DFT results

crystal  symmetry  case  functional  remark  result
pristine Ru(0001) slab  -  band of the Mo-O stretch of O bonded to Mo (one mode per cell) at the reacting site after the step MoO2Cl* → MoO2* + Cl* (earlier: MoO2Cl2 dissociates at its bond to Cl), 1.0 nm² per periodic cell  rev-vdW-DF2  such values missed their lab check in r2SCAN+rVV10; the product may have lower forms  harmonic wavenumber 935 cm-1
α-Al₂O₃(0001) (hydroxylated, bridging OH: 15.3 nm⁻²)  -  band of the O-H stretch of weakly hydrogen-bonded OH bonded to two Al (the lower in wavenumber of 2 such; one mode per cell) at the reacting site before the step O-SiMe3* + ZnEt2 → O-ZnEt* + SiMe3Et (earlier: SiMe3(NMe2) binds at O-H and loses NMe2 as HNMe2), 1.4 nm² per periodic cell  r2SCAN+rVV10  such values missed their lab check in r2SCAN+rVV10  harmonic wavenumber 3853 cm-1; harmonic wavenumber with D in place of H 2804 cm-1
otherwise H-covered Si(110)  -  band of the antisymmetric Ge-H stretch of GeH3 bonded to Si (one mode per cell) at the reacting site after the step Ge2H6(g) → GeH3* + GeH3* (at two bonded surface atoms (bare Si and bare Ge)), 1.3 nm² cell  rev-vdW-DF2  the product may have lower forms  harmonic wavenumber 2049 cm-1
α-cristobalite SiO₂(101) surface with 4.9 single silanol groups per nm²  -  band of the rock of CH3 bonded to Si (mixed with the antisymmetric Si-C stretch of CH3 bonded to Si; the 2nd highest in wavenumber of 3 such; 2 modes per cell) at the reacting site before the step O-SiMe3* + Si2Cl6 → O-Si(SiCl3)Cl2* + SiMe3Cl (earlier: SiMe3(NMe2) binds at O-H and loses NMe2 as HNMe2; SiCl3 = trichlorosilyl), 1.6 nm² per periodic cell  rev-vdW-DF2  such values missed their lab check in r2SCAN+rVV10  harmonic wavenumber (intensity-weighted mean) 748 cm-1
pristine Cu(111) slab  -  band of the bend of CH bonded to two C and Cu (the 8th highest in wavenumber of 8 such; one mode per cell) at the reacting site after the step RuCp2 → Ru(C5H5)* + C5H5*, 0.9 nm² per periodic cell  r2SCAN+rVV10  such values missed their lab check in r2SCAN+rVV10; the product may have lower forms  harmonic wavenumber 692 cm-1; harmonic wavenumber with D in place of H 511 cm-1
pristine Rh(111) slab  -  band of the umbrella of CH3 bonded to C (mixed with the antisymmetric deformation of CH3 bonded to C; one mode per cell) at the reacting site before the step Et* + H* → C2H6 (earlier: C2H6 dissociates at a bond to H), 1.0 nm² per periodic cell  rev-vdW-DF2  such values missed their lab check in r2SCAN+rVV10  harmonic wavenumber 1361 cm-1
bixbyite In2O3  Ia-3  C on O's site next to F on O's site, charge -1, C1 symmetry, local vibrational mode: the 2nd highest of 3  HSE06 at r2SCAN's lattice  its lab check passed, but had no case like this; may lie within the host's longitudinal optical band  harmonic wavenumber 671 cm-1
pristine Mo(110) slab  -  band of the C-O stretch of O bonded to C and two Mo (the higher in wavenumber of 2 such; one mode per cell) at the reacting site after the step CoCp(CO)2 → Co(C5H5)(CO)* + CO*, 1.1 nm² per periodic cell  r2SCAN+rVV10  such values missed their lab check in r2SCAN+rVV10; the product may have lower forms  harmonic wavenumber 1370 cm-1; harmonic wavenumber with D in place of H 1370 cm-1
pristine Ir(111) slab  -  band of the antisymmetric Si-F stretch of F bonded to Si (the higher in wavenumber of 2 such; one mode per cell) at the reacting site before the step F* + SiF3* → SiF4 (earlier: SiF4 dissociates at its bond to F), 1.0 nm² per periodic cell  r2SCAN+rVV10  such values missed their lab check in r2SCAN+rVV10  harmonic wavenumber 936 cm-1
indium phosphide (InP)  -  P–H defect pair (P_In–Hᵢ), charge +1, C3v symmetry, local vibrational mode: the 8th highest of 9 found about its light atoms, in a phonon gap  DFT (r2SCAN)  its lab check passed, but had no case like this; further local modes may be missing  harmonic wavenumber 211 cm-1
hydroxylated MgO(111), with 13.1 bridging OH per nm²  -  band of the O-H stretch of OH bonded to three Mg (9 modes per cell) at the reacting site before the step O-H* + Hf(NMe2)4 → O-Hf(NMe2)3* + HNMe2, 0.9 nm² per periodic cell  r2SCAN+rVV10  such values missed their lab check in r2SCAN+rVV10  harmonic wavenumber (intensity-weighted mean) 3904 cm-1; anharmonic wavenumber (Morse estimate) 3716 cm-1; harmonic wavenumber with D in place of H 2842 cm-1
gallium nitride (GaN)  -  Fe–Be defect pair (Fe_Ga–Beᵢ), charge 0, Cs symmetry, local vibrational mode: the 2nd highest of 4 found about its light atoms  HSE06 at r2SCAN's lattice  may lie within the host's longitudinal optical band  harmonic wavenumber 779 cm-1
aluminum nitride (AlN)  -  B–Zr defect pair (B_Al–Zr_Al), charge -1, Cs symmetry, local vibrational mode: the highest of 2, mainly a stretch of N-B  DFT (r2SCAN)  -  harmonic wavenumber 1135 cm-1; harmonic wavenumber (¹⁰B in place of ¹¹B at the defect's B) 1170 cm-1; harmonic wavenumber (¹⁵N in place of ¹⁴N at an N 1.44 Å from the defect's B) 1122 cm-1
carbon (C)  Fd3̄m, #227  C–H defect pair (Cᵢ–Hᵢ), charge 0, Cs symmetry, local vibrational mode: the 7th highest of 7, mostly of atoms other than the defect's H and C  DFT (r2SCAN)  -  harmonic wavenumber 1399 cm-1; harmonic wavenumber (¹³C in place of ¹²C at the defect's C) 1398 cm-1
pristine Ta(110) slab  -  band of the bend of CH bonded to two C and Ru (mixed with the C-C stretch of CH bonded to two C and Ru; the 3rd highest in wavenumber of 6 such; 2 modes per cell) at the reacting site after the step RuCp2 → Ru(C5H5)* + C5H5*, 1.2 nm² per periodic cell  r2SCAN+rVV10  such values missed their lab check in r2SCAN+rVV10; the product may have lower forms  harmonic wavenumber (intensity-weighted mean) 1068 cm-1
hafnium oxide (HfO₂)  Pca2₁, #29  N–Ta defect pair (N_O–Ta_Hf), charge 0, at a 4-fold site of O, C1 symmetry, local vibrational mode: the only one  HSE06 at r2SCAN's lattice  its lab check passed, but had no case like this; may lie within the host's longitudinal optical band  harmonic wavenumber 810 cm-1